4-atom Mg nanocluster on ML h-BN, unreacted with the surface by r2SCAN+rVV10 (remark: this method missed its lab check; a larger cell may hold a lower, longer shape) → energy of the heaped or upright form less the flat-lying form -0.64 eV
gas-phase MoBr4 + SiH2I2 ligand-exchange product complex before dissociation into MoBr3I and SiH2BrI, triplet by ωB97X-D3(BJ) → Si-Br distance (bond that the reaction forms) 2.25 Å, Si-Br Mayer bond order (bond that the reaction forms) 0.99
perovskite BaTiO3 with 1 K for Ba and 1 Nb for Ti per 8 formula units, one quasi-random cell, stress-free, space group Cm, pseudocubic axes a ≤ b ≤ c by PBEsol on r2SCAN+rVV10 geometries (remark: not checked against measurements) → mean Born effective charge of Ba along a 2.78 e, mean Born effective charge of Ba along b 2.78 e, mean Born effective charge of Ba along c 2.78 e, mean Born effective charge of K along a 1.19 e, mean Born effective charge of K along b 1.19 e, mean Born effective charge of K along c 1.23 e
rs-GaN with 4.17 cation% Mg and 4.17 cation% Sn, stress-free, one quasi-random Ga44Mg2Sn2N48 cell by r²SCAN (remark: not checked against measurements) → lattice constant a 4.241 Å
diamond cubic Si, complex formed by a substitutional Au dopant and vanadium at an interstitial site, charge 0, spin 1, about C3v symmetry, nucleus: V with 9 Si at 2.46 to 2.75 Å and 1 Au at 2.58 Å, part of the defect and with the most spin by PBEsol on HSE06 geometries → net spin on the atom (in its Voronoi cell) 1.338 electrons
diffusion of the O self-interstitial along the Σ13 (510)[001] symmetric tilt grain boundary in rock-salt MgO, charge -2 by GGA-PBEsol (remark: the same calculation in r2SCAN missed its lab check; no finite-size charge correction; a carrier is delocalized, so it depends on the cell's size; not relaxed in its magnetic state; may depend on the cell's width) → migration barrier (along [1-50]) 4.71 eV, migration barrier in the easiest direction minus the bulk's 0.12 eV
an extra Rh atom in amorphous Si4O5N2, mean over cells' lowest sites by r2SCAN+rVV10 on r2SCAN geometries (remark: not checked against measurements; a learned potential made the glass; inside a band) → transition level above valence band (+3/+2) -1.22 eV
aqueous cleavage of the Si-H bond of SiH-H on an edge of a ten-atom cage cut from silicon and capped with H, as on a (100) face (a cluster model of silicon) by HF2⁻ with NH4⁺, 3 further explicit waters, etchant at 1 mol/L, its parts already together, associative path by LC-ωPBE-D3(BJ)/SMD//B3LYP-D4 (remark: this method missed its lab check) → Gibbs energy of the reactant complex relative to the separated reactants (25 °C) 31.6 kJ/mol, Gibbs energy of the first transition state relative to the separated reactants (Si-F forms and 2 H transfers, 25 °C) 78.3 kJ/mol, Gibbs energy of the intermediate relative to the separated reactants (adduct, 25 °C) 69.8 kJ/mol, Gibbs energy of the second transition state relative to the separated reactants (Si-H breaks and H transfer, 25 °C) 88.6 kJ/mol, Gibbs energy of the product complex relative to the separated reactants (25 °C) -13.2 kJ/mol
chlorinated α-Al2O3(0001), with 5.1 terminal Cl and 5.1 bridging OH per nm², C atom (in C9H24HfN3; bonded to 2 H, N and C; one of 3 alike) of the adsorbed product of the step O-H* + Hf(NEtMe)4 → O-Hf(NEtMe)3* + HNEtMe, coverage 0.73 per nm² by PBEsol ΔSCF on r2SCAN+rVV10 geometries (remark: its lab check passed, but had no case like this; the product may have lower forms) → core-level C 1s binding energy (from the vacuum level of the adsorbate-free surface, calibrated to one measured line) 292.21 eV
gas-phase formation of MoO2(SiCl3)Br and SiBrCl3 from MoO2Br2 and Si2Cl6 by silylation by r2SCAN-D4//ωB97X-D3(BJ) (remark: not checked against measurements) → activation enthalpy at 298 K (from separated reactants, singlet path) 228.6 kJ/mol
β-Si3N4(0001) with 6.0 NH2 and 6.0 NH per nm², band of the antisymmetric N-C stretch of CH3 bonded to N (2 modes per cell) at the reacting site after the step N-H* + Hf(NMe2)4 → N-Hf(NMe2)3* + HNMe2, 1.5 nm² cell by GGA-PBEsol (remark: such values missed their lab check in r2SCAN+rVV10; the product may have lower forms) → harmonic wavenumber (intensity-weighted mean) 1171 cm-1
amorphous In-Ga-Zn-O (In:Ga:Zn = 1:1:4), O atom (bonded to 1 Ga and 3 Zn at 1.83 to 2.46 Å), defect-free, quenched sample 6 by LAK on r2SCAN geometries (remark: such values missed their lab check; a learned potential made the glass) → quadrupole coupling C_Q of ¹⁷O 4.03 MHz
amorphous GeSe2, one HCl molecule by r2SCAN+rVV10 (remark: not checked against measurements; a learned potential made the glass; in some cells the gas only turns or shifts at the saddle, or the barrier is only a lower bound for its path, or a lower path may be missing, or counted from a lower form of the glass, or the top is approximate, as no saddle converged, or one of the path's saddles is unconfirmed, so the barrier may be too low) → barrier to diffusion (highest point of the easiest path through the glass, relative to the lowest site, median over 5 cells) 0.88 eV, barrier to diffusion with zero-point energy (highest point of the easiest path through the glass, relative to the lowest site, median over 5 cells) 0.88 eV
interstitially incorporated H close to where the SiO2 film meets the 4H-SiC(11-20) substrate, 2.2 Å into the amorphous SiO2 from interface 1, bonded to 1 O at charge +1, bonded to 1 O at charge -1 by r²SCAN (remark: one site in one model; includes a wider rearrangement of the stack; the defect moves or rebonds away from this site; the H stays a proton, with its electrons on the stack's own atoms; its depth differs with its charge; the same calculation in HSE06 missed its lab check) → effective correlation energy U (charge 0) -1.74 eV
SiH4/C6H6-covered tetragonal MoSi2(112) (Si-terminated, 1.8 C6H6/nm²), 1.65 nm² cell by RPBE//rev-vdW-DF2 (remark: the same calculation in rev-vdW-DF2 missed its lab check on clean surfaces) → adsorption energy (negative if bound) 0.15 eV
the reaction 5 Ti(CH3CH(CH3)O)4(g) + 3/2 Si3H8(g) → Ti5Si3(s) + 20 CH3C(CH3)O(g) + 13 H2(g) + 3/2 SiH4(g) by optB88-vdW//rev-vdW-DF2 (remark: this method missed its lab check, putting depositions too far uphill) → electronic reaction energy 30.65 eV, reaction free energy with each gas at 1 bar (200 °C) 6.96 eV, reaction free energy with each gas at 1 bar (300 °C) 2.79 eV, reaction free energy with each gas at 1 bar (400 °C) -1.38 eV
4H-SiC in P63mc, vanadium (V, which isn't a vacancy) on Si's site next to interstitial C, 4H polytype, charge 0, Cs symmetry by RPBE at r2SCAN's lattice → bond length C-C (at the defect) 1.365 Å
reaction Si2Cl6* → SiCl2SiCl3* + Cl* on Ni-terminated δ-Ni2Si(100) (axes b < a < c) precovered with 3.8 CO per nm², 1.05 nm² cell by r2SCAN+rVV10//rev-vdW-DF2 (remark: the same calculation in rev-vdW-DF2 missed its lab check on clean surfaces' barriers; the layer rearranges into a higher form than its reference, and a lower one may exist; any barrier to entering the layer is left out; DFT didn't follow the whole path) → energy of the transition state relative to the gas-phase reactant -0.28 eV
ordered In0.5Al0.5P in P-4m2, Na on the Al site (NaAl) by r2SCAN with HSE06 band edges + a polaron self-interaction correction (remark: such peaks were too low in GaN) → emission peak if radiative (electron capture at charge -1) 1.08 eV
Ir(CH2CHCH)(CO)3 adsorbed on Ir(100) by optB88-vdW//rev-vdW-DF2 (remark: the same calculation in rev-vdW-DF2 missed its lab check) → formation energy (against Ir(s), CH4(g), H2O(g) and H2(g)) 4.60 eV
bilayer of GaSe-type In2SeTe (Se-In-In-Te from the bottom) on GaSe-type In2SeTe (Te-In-In-Se from the bottom) with its upper layer shifted 5/6 of the cell's long diagonal from AbbA AccA stacking, sites lettered from the bottom, anions in capitals, AbbA BaaB is at 1/3 by r2SCAN+rVV10 (remark: not checked against measurements) → energy relative to AbbA BaaB stacking 68.00 meV per unit cell, interlayer spacing between the facing atomic planes 3.553 Å
N vacancy near the h-BN/monolayer WSe2 interface, 5.1 Å into the h-BN from interface 1, at a site bonded to 3 B by HSE06+D3(BJ) (remark: one site in one model) → net spin moment (charge state +1) 0.00 μB, shortest distance across the vacancy, B-B (charge state +1) 2.47 Å
amorphous In-Ga oxide (In:Ga = 2:1), O atom (bonded to 3 In and 1 Ga; 3.16 Å from the defect) at an O vacancy holding two H (charge +2; as one H on metal and a hydroxyl; the missing O was bonded to 2 In and 1 Ga; nearest metals Ga at 1.9 Å, In at 2.2 Å, In at 2.2 Å, In at 3.4 Å and In at 3.7 Å) by LAK on r2SCAN geometries (remark: such values missed their lab check; a learned potential made the glass; the sign means little, as η is near 1) → quadrupole coupling C_Q of ¹⁷O -2.06 MHz
Ge_Nb in a-NbN, mean over sites by r²SCAN (remark: not checked against measurements; a learned potential made the glass; some hops differ from the host atom's; other atoms move most in some hops; some hops don't start from their lowest state; sites were chosen for an easy hop of the host's atom) → activation energy of the vacancy hop relative to Nb's own (barrier difference less binding) -0.47 eV